Computed values

According to SevenNet-0 (machine-learned potential), Mn3ZnF8 (P2/m) has a G$_{VRH}$ of 26.70 GPa, an E$_{Hill}$ of 72.28 GPa, a maximum zone-centre phonon frequency ω$_{max}$ of the modelled cell of 444.0 1/cm, a ν$_{H}$ of 0.353, a polycrystalline P-wave velocity of 5.465 km/s and a polycrystalline shear wave velocity of 2.602 km/s.